Calculated properties

monoclinic Pt2MgGa2 (space group Cm); RPA@r²SCAN; mixing enthalpy with respect to P-3m1 Pt2Mg3 and P-3m1 Pt2Ga3 -48.23 meV atom⁻¹